amorphous SiO2 film surface with an areal OH density of 4.1/nm², reaction O-H* + Hf(MeCp)2Me2 → O-Hf(MeCp)2Me* + CH4 (Hf(MeCp)2Me2 = dimethylbis(methylcyclopentadienyl)hafnium) at a full inhibitor layer of acetic acid (bound by AcOH + OH* → C2H3O2* + H2O; 3.4 per nm²), simulation cell cross-section 1.45 nm² | optB88-vdW//r2SCAN+rVV10 (remark: not checked against measurements; one patch of a glass that a learned potential made; the slab has a lower form) | transition-state energy (relative to the separated reactants) 0.48 eV | activation barrier (from the adsorbed state) 1.61 eV | shift of the transition-state energy by the inhibitor (inhibited less uninhibited surface, each at its best site) 1.26 eV | reaction energy (from the separated reactants to the separated products) -1.28 eV